DFT results

Calculations on a (110) slab of HfMgPtZn (space group F-43m, #216) (d_slab = 4.5 Å) with DFT (LDA) (remark: doubtful: it includes the strain energy of another functional's geometry) yield a surface energy γ of 1.86 J/m2. Calculations on a (10-11) slab of AlB2-type B₂Ti (space group P6/mmm, #191) (d_slab = 6.1 Å) with DFT (r2SCAN) yield a surface energy γ of 3.23 J/m2. With PET-OMat-S (machine-learned potential), we obtain for the (001) surface of Ta10W (space group C2/m) (18.5 Å film) a surface energy γ of 2.57 J/m2. Calculations on the (0001) surface of Sr2PtSn6 (space group P-3m1) (6.0 Å film) with r2SCAN+SOC (remark: doubtful: it includes the strain energy of another functional's geometry) yield a surface energy γ of 0.59 J/m2. Calculations on a (100) slab of Na₂PdSe₂ (space group Cmc2₁, #36) (d_slab = 5.5 Å) with DFT (r2SCAN) yield a surface energy γ of 0.88 J/m2. Calculations on a (0001) slab of Fe₃Ir (space group R-3m, #166) (d_slab = 5.1 Å) with DFT (r2SCAN) (remark: doubtful: it includes the strain energy of another functional's geometry) yield a surface energy γ of 2.82 J/m2. With DFT (r2SCAN), we obtain for a (10-10) slab of Cd₂MgS₃ (space group P-3m1, #164) (d_slab = 9.8 Å) a surface energy γ of 1.03 J/m2. With MACE-MPA-0 (machine-learned potential), we obtain for a (110) slab of AlCuHfRh (space group F-43m, #216) (d_slab = 6.6 Å) a surface energy γ of 1.54 J/m2.